Calculated properties

crystal; symmetry; system; method; result
AuCsF6; #166; (0001)-plane biaxial strain: +1%; PBEsol; "E(ε) − E(0) 0.309 meV per atom; mean in-plane stress (negative in compression) 0.257 GPa"
GaAl3As2PSb; Pm; -1% biaxial strain in the (001) plane; r²SCAN; "E(ε) − E(0) 2.419 meV per atom; mean in-plane stress (negative in compression) -1.656 GPa"
Al6P2AsSb3; P3m1; +3% biaxial strain in the (11-20) plane, other dimensions held; vdW-DF3-opt2; "E(ε) − E(0) 20.23 meV per atom; mean in-plane stress (negative in compression) 4.024 GPa"
rocksalt CdS; -; +1% [110] uniaxial strain, lateral dimensions fixed; N12; "E(ε) − E(0) 0.405 meV per atom; uniaxial stress (+ tensile, − compressive) 1.215 GPa"
SnPb2SSe2; #164; (10-10)-plane biaxial strain: +2%; vdW-DF2; "E(ε) − E(0) 6.037 meV per atom; mean in-plane stress (negative in compression) 1.495 GPa"
WNa3O3F3; #146; under uniaxial strain of +2.4% in the [0001] direction; LDA; "E(ε) − E(0) 1.054 meV per atom; uniaxial stress (+ tensile, − compressive) 1.345 GPa"
SnTiS4; #156; (0001)-plane biaxial strain: -3%; r2SCAN+rVV10; "E(ε) − E(0) 22.46 meV per atom; mean in-plane stress (negative in compression) -5.885 GPa"
orthorhombic SnSe; #62; under uniaxial strain of +1.6% in the [100] direction; LDA; "E(ε) − E(0) 1.157 meV per atom; uniaxial stress (+ tensile, − compressive) 0.863 GPa"
Sn3Ge8Pb; #156; (11-20)-plane biaxial strain: -2.25%; MACE-MPA-0 (machine-learned potential); "E(ε) − E(0) 8.999 meV per atom; mean in-plane stress (negative in compression) -2.377 GPa"
Co3KCs2Se6; #12; (100)-plane biaxial strain: +2.4%; PBEsol; "E(ε) − E(0) 6.513 meV per atom; mean in-plane stress (negative in compression) 1.885 GPa"
Zn4AuZr; #191; (11-20)-plane biaxial strain: +0.8%; PET-MAD-S 1.6 (machine-learned potential); "E(ε) − E(0) 1.091 meV per atom; mean in-plane stress (negative in compression) 1.393 GPa"
A15 AuTa3; -; under uniaxial strain of +1% in the [001] direction; EAM (force field); "E(ε) − E(0) 1.260 meV per atom; uniaxial stress (+ tensile, − compressive) 2.125 GPa"